First-principles data

Task: estimate the DFT (PBEsol) result for tetragonal Ba2RuTaO6 [P4/mmm].
Answer: calculated density 8.195 g/cm3, mean nearest-neighbor separation 2.152 angstrom, cell length a 4.055 angstrom, c-axis length 8.043 angstrom and average distance from the Ba site to the atoms in its nearest-neighbour shell 2.749 angstrom